formula & case & method & remark & parent bulk phase energy with the monoclinic (P21/c) bulk set to zero [meV per cation] \\
\hline
free-standing (011) slab of polar orthorhombic (Pca21) Hf$_{0.5}$Zr$_{0.5}$O$_{2}$ with 8 cation layers & polar axis c, Hf and Zr in alternate planes, 1×2 cell, with 1 × (OH⁻ added on the positive face and H⁺ added on the negative face) per 75 Å² cell & r2SCAN on r2SCAN+rVV10 geometries & not checked against measurements & 54.6 \\
t-HfO$_{2}$ (001) slab in vacuum (P42/nmc, 2 cation layers) & indexed on a 3.6 × 3.6 × 5.2 Å cell, with 2 × (O replaced by 2 F) on each face per 25 Å² cell & one-shot HSE06 on r2SCAN+rVV10 orbitals and geometries & not checked against measurements & 155.5 \\
a free-standing (001) film of 3 cation layers cut from polar orthorhombic (Pca21) ZrO2 & polar axis c, bare, faces named by its polarization as cut & one-shot HSE06 on r2SCAN+rVV10 orbitals and geometries & not checked against measurements & 62.4 \\